First-principles data

compound, space group, system, theory, remark, ionization energy [eV], expt.
SnCs2Br2I4 (101) surface, I4/mmm, 13.6-Å-thick slab, HSE06@PBE, -, 6.33, -
wurtzite cadmium monoxide (10-10) surface, P6_3mc, 6.2-Å-thick slab, LDA, -, 6.21, -
Hg5Se4Te (100) surface, I-4m2, 8.8-Å-thick slab, LDA, -, 5.30, -
Al4GaPSb4 (11-20) surface, R3m, 4.3-Å-thick slab, PBEsol, -, 5.22, -
CrSr3N3 (0001) surface, P6_3/m, 5.3-Å-thick slab, PBEsol, doubtful, 2.38, -
CdSe, Fm-3m, "(110) surface, 8.0 Å film", r2SCAN, -, 5.25, "CdSe (phase not stated): ionisation energy 6.62 eV (single crystal, (110) face, 1x1 surface)"
thortveitite-type indium digermanate (110) surface, C2/m, 15.7-Å-thick slab, PBE0@PBE, -, 9.17, -
ZnCdSeTe (11-20) surface, R3m, 6.5-Å-thick slab, HSE06@PBE, -, 5.96, -
GaAlN2 (11-20) surface, P3m1, 6.3-Å-thick slab, PBE, -, 5.83, -
GeBi2Te4, R3m, "atomically thin sheet, 1-layer-thick film", rVV10, doubtful, 4.77, -
GeSb2Te4, R3m, "sheet, 1 layer", rev-vdW-DF2, doubtful, 4.77, -
corundum-type diindium trioxide (0001) surface, -, 9.7-Å-thick slab, revPBE, -, 6.40, In2O3 (Ia-3): ionisation energy 8.15 eV
Tl3AsSe2S (010) surface, Cm, 14.4-Å-thick slab, PBE, -, 4.57, -
PtZrSe2Te2, Pm, "atomically thin sheet, 1-layer-thick film", r2SCAN+rVV10, doubtful, 5.01, -
diaspore (HAlO2), -, "(010) facet, 7.1-Å-thick slab", HSE06@PBE, -, 7.90, -
rocksalt magnesium monosulfide (001) surface, Fm-3m, 10.4-Å-thick slab, SCAN, -, 5.85, -